Computed values

Calculations on a N atom occupying a P lattice site complexed with a H interstitial defect in GaP (gallium(III) phosphide) (charge -1, atom: P with 4 Ga at 2.33 to 2.41 Å, 2.8 Å from the defect) with PBEsol ΔSCF on r²SCAN geometries (remark: such values missed their lab check, which had only other elements; one k-point can split like atoms by about 0.3 eV) yield a P 2p core-level shift relative to the perfect crystal of -0.44 eV.